DFT results

InAlO3(11-20) slab (space group R3m, #160), 11.5 Å thin film by MACE-MPA-0 (machine-learned potential) → surface energy 1.10 J m⁻²
InTiAs2(11-20) slab (space group P3m1, #156), 6.3 Å thin film by DFT (PBEsol) (remark: doubtful: it includes the strain energy of another functional's geometry) → surface energy 0.47 J m⁻²
CoNiSi2 (space group P21), (001) surface, 8.9 Å film by SevenNet-0 (machine-learned potential) → surface energy 0.93 J m⁻²
NiAs-type VP(10-10) slab (space group P6_3/mmc, #194), 8.1 Å thin film by MS2 (remark: doubtful: it includes the strain energy of another functional's geometry) → surface energy 1.51 J m⁻²
alpha-Ti(11-20) slab (space group P6_3/mmc, #194), 8.8 Å thin film by DFT (PBE) → surface energy 1.88 J m⁻²; vs lab value: Ti (P63/mmc): mean surface energy = 1.7 J/m²
ordered Li2Ge0.5Si0.5S3(010) slab (space group Cm, #8), 5.9 Å thin film by DFT (PBEsol) (remark: doubtful: it includes the strain energy of another functional's geometry) → surface energy 0.28 J m⁻²
bcc Fe (space group Im-3m), (111) surface, 9.8 Å film by DFT (PBEsol) (remark: doubtful: it includes the strain energy of another functional's geometry) → surface energy 3.14 J m⁻²; vs lab value: Fe (Im-3m): mean surface energy = 2 J/m² (rounded value)
CdGeN2(11-20) slab (space group P3m1, #156), 9.8 Å thin film by WC (remark: doubtful: it includes the strain energy of another functional's geometry) → surface energy 0.70 J m⁻²
YAlO3 (space group R-3c), (11-20) surface, 10.6 Å film by SevenNet-l3i5 (machine-learned potential) → surface energy 1.21 J m⁻²
BN (space group F-43m), (110) surface, 10.3 Å film by DFT-LDA (remark: doubtful: it includes the strain energy of another functional's geometry) → surface energy 3.41 J m⁻²
AgAl(10-10) slab (space group P-3m1, #164), 5.1 Å thin film by DFT (r2SCAN) (remark: doubtful: it includes the strain energy of another functional's geometry) → surface energy 0.76 J m⁻²
CoP2(010) slab (space group P2_1/c, #14), 11.1 Å thin film by DFT (r2SCAN) → surface energy 1.78 J m⁻²
rutile HfO2(100) slab, 7.3 Å thin film by DFT (PBEsol) (remark: doubtful: it includes the strain energy of another functional's geometry) → surface energy 1.42 J m⁻²
CdHg2S3(11-20) slab (space group P3m1, #156), 8.5 Å thin film by DFT (PBE) → surface energy 0.21 J m⁻²
SrHf5(110) slab (space group P2/m, #10), 5.6 Å thin film by DFT (r2SCAN) → surface energy 0.95 J m⁻²
rutile TiO2 (space group P42/mnm), (110) surface, 9.7 Å film by DFT (PBEsol) → surface energy 0.85 J m⁻²; vs lab value: TiO2 (rutile, P42/mnm): mean surface energy = 2.2 J/m² (surface enthalpy)
W2MoTaN4(11-20) slab (space group P3m1, #156), 4.3 Å thin film by SevenNet-0 (machine-learned potential) → surface energy 1.66 J m⁻²
B20 RuSi(001) slab, 7.0 Å thin film by DFT (PBEsol) → surface energy 2.44 J m⁻²
Nb2CTe (space group Imm2), (100) surface, 6.4 Å film by PET-OMAD-S (machine-learned potential) → surface energy 1.04 J m⁻²
ordered Sn0.75Si0.25(110) slab (space group I-42d, #122), 8.4 Å thin film by rev-vdW-DF2 (remark: doubtful: it includes the strain energy of another functional's geometry) → surface energy 0.62 J m⁻²
Ru2NiAl3 (space group Cmmm), (010) surface, 18.5 Å film by MACE-MPA-0 (machine-learned potential) → surface energy 2.13 J m⁻²
Al2O3(11-20) slab (space group R3m, #160), 4.5 Å thin film by DFT (PBEsol) → surface energy 1.62 J m⁻²; vs lab value: Al2O3 (phase not stated): mean surface energy = 0.905 J/m² (face)
MnP-type PtGe(001) slab (space group Pnma, #62), 9.1 Å thin film by PET-MAD-S 1.6 (machine-learned potential) → surface energy 1.14 J m⁻²
ZrO2(010) slab (space group Pnma, #62), 6.0 Å thin film by rigid-ion Morse (force field) → surface energy 0.96 J m⁻²; vs lab value: ZrO2 (monoclinic, P21/c): mean surface energy = 3.4 J/m² (surface enthalpy, anhydrous surface, averaged over facets, calorimetry on nanoparticles)